Computed values

BaSr2Sb4 [Cmmm, no. 65] by r2SCAN -> calculated energy band gap 0.00 eV
TlCl2 [I41/a] by HSEsol -> calculated energy band gap 3.27 eV
RbCu2Br3 [Cmcm] by HSEsol -> calculated energy band gap 3.25 eV
B1 KF by DD-r2SCANH -> calculated energy band gap 12.25 eV; vs expt.: band gap 11.0 eV (rock-salt, approximate)
Bi2PtI2 [I4/m, no. 87] by HSE06 -> calculated energy band gap 0.00 eV
LiCaAs [Pnma, no. 62] by r2SCAN+rVV10 -> calculated energy band gap 1.55 eV
TiCo3Si2 [P6/mmm] by r2SCAN -> calculated energy band gap 0.00 eV
Sr2GdTaO6 [I4/m, no. 87] by r2SCAN -> calculated energy band gap 4.05 eV
MgBe(SO4)2 [C2, no. 5] by HSE06 -> calculated energy band gap 8.09 eV
KTi3Cl6 [C2/m, no. 12] by r2SCAN+rVV10 -> calculated energy band gap 0.39 eV
La4Pb5 [C2/m, no. 12] by r2SCAN -> calculated energy band gap 0.00 eV
Al2CrS4 [I4/m] by r2SCAN+rVV10 -> calculated energy band gap 2.20 eV
HfNF [P4/nmm, no. 129] by HSE06 -> calculated energy band gap 3.00 eV
BaSrAsI [R3m, no. 160] by DD-RSH-CAM with spin-orbit coupling -> calculated energy band gap 2.42 eV
Cs2InH3 [P-3m1] by HSEsol -> calculated energy band gap 1.33 eV
Rb3As7 [R3m, no. 160] by HSEsol -> calculated energy band gap 1.65 eV
Sc2Hf5O13 [P1, no. 1] by HSE06 -> calculated energy band gap 6.06 eV
RbNaCu2O4 [P-1, no. 2] by HSE06 -> calculated energy band gap 2.78 eV
BiHgOBr [P4/nmm, no. 129] by HSE06 -> calculated energy band gap 0.58 eV
Cu2ZnGeTe4 [I-42m, no. 121] by HSE06 -> calculated energy band gap 0.39 eV
ilmenite NaNbO3 by r2SCANh -> calculated energy band gap 5.49 eV; vs expt.: NaNbO3 (Pbcm): band gap 3.48 eV
Rb4Pb9 [I4mm] by HSE06 -> calculated energy band gap 1.31 eV
LaTeBr [P4/nmm, no. 129] by r2SCAN+rVV10 -> calculated energy band gap 0.81 eV
LiCuS [Pnma, no. 62] by r2SCAN -> calculated energy band gap 1.03 eV; vs expt.: LiCuS (phase not stated): optical gap 2.5 eV (forbidden direct transition assumed, sputtered film, optical transmission and reflection)